Simulation summary

Compound & Symmetry & Functional & Magnetic moment [μB/atom] \\
\hline
intermetallic Ni4CoAu2In3 & No. 6 & BLYP & 0.20 \\
europium silver copper germanide EuAgCuGe2 & No. 22 & PBEsol & 1.35 \\